Simulation summary

crystal, symmetry, functional, width of the hyperbolic region [eV], average interband contribution to Im(ε) in the 800–2500 nm range
Sn4Ni15Ti, P4/mmm, r2SCAN, 0.00, 64
Ag2Pd5Sc, I4/mmm, r2SCAN, 0.00, 39
Y4Rh9Si5, R-3m, r2SCAN, 0.00, 45
CuRh5Sc4, P4/mmm, r2SCAN, 0.00, 40
In2Au2Ba, I4/mmm, r2SCAN, 0.00, 25
Ba2Zn2In, Immm, r2SCAN, 0.00, 27
PtSrGe2Si, I4mm, r2SCAN, 0.00, 31
Zn8Cu3La3, Immm, r2SCAN, 0.00, 54
Al2Au2Ca, I4/mmm, r2SCAN, 0.00, 30
Y5PTe5, C2/m, r2SCAN+rVV10, 0.00, 3.7
TaTiS4, C2/m, r2SCAN+rVV10, 0.39, 5.5
ZnCuSr, C2/m, r2SCAN, 0.00, 40
Ba2MgAu3, Fmmm, r2SCAN, 0.00, 19
Ca2Pd5Cu5, Pmmm, r2SCAN, 0.00, 28
RhMoNbTi, P4mm, r2SCAN, 0.00, 61
ZrBe, Cmcm, r2SCAN, 0.00, 38